| crystal | symmetry | case | theory | remark | τ_true at shear strain γ = 21% [GPa] | τ_true at shear strain γ = 24.5% [GPa] | τ_true at shear strain γ = 28% [GPa] | τ_true at shear strain γ = 31.5% [GPa] |
|---|---|---|---|---|---|---|---|---|
| AuAl2 | Fm-3m, No. 225 | fluorite structure, (111)[11-2] shear, other stress components relaxed | r2SCAN meta-GGA | past the first instability in r2SCAN | 9.66 | 9.91 | 9.71 | 8.41 |